Simulation summary

| compound | space group | method | elastic shear modulus [GPa] | E-modulus [GPa] |
|---|---|---|---|---|
| seleninyl difluoride (SeOF2) | P2_1 | r2SCAN+rVV10 | 11 | 28 |
| Ni2LiSe2 | P-3m1 | r²SCAN | 21 | 57 |
| AlCo3Si5 | C2/c | r²SCAN | 61 | 164 |
| Pt3CuZn4 | I4/mmm | r²SCAN | 63 | 170 |
| NaSr2IrO6 | P21/c | r²SCAN | 41 | 107 |
| Sm10Sb3Te3 | P-62m | r2SCAN+rVV10 | 38 | 97 |
| VTiSiC | P-3m1 | r²SCAN | 135 | 328 |
| GaY | Cmcm | r2SCAN+rVV10 | 50 | 123 |
| PdHf3C | Cmcm | r²SCAN | 80 | 207 |
| Gd2CaTe4 | C2/m | r2SCAN+rVV10 | 21 | 51 |
| Ga4Mn13Bi2Si2O28 | C2/m | r2SCAN+U | 50 | 134 |
| RhTcHf2 | P4/mmm | r²SCAN | 87 | 227 |
| CoGeTe | Pbca | r²SCAN | 87 | 207 |
| 1T-PdSe2 | P-3m1 | r²SCAN | 24 | 61 |
| Er2MgSe4 | Fd-3m | r2SCAN+rVV10 | 22 | 58 |
| Cu9KSi4 | I4/mcm | r²SCAN | 69 | 176 |
| hexagonal perovskite barium nickel trioxide | - | r²SCAN | 29 | 80 |
| PdGeTe | Pca2_1 | r²SCAN | 46 | 118 |
| Cr23C6-type Al3Co20B6 | - | r²SCAN | 109 | 280 |
| Ga6Cr2Hf3 | Pmmn | r²SCAN | 73 | 180 |
| Ni8V | I4/mmm | r²SCAN | 105 | 273 |
| fluorite-type Ga2Au | - | r²SCAN | 19 | 54 |
| Mn3GeC | Pm-3m | r²SCAN | 62 | 154 |
| HgAgBr3 | P2_1/m | r2SCAN+D4 | 5 | 13 |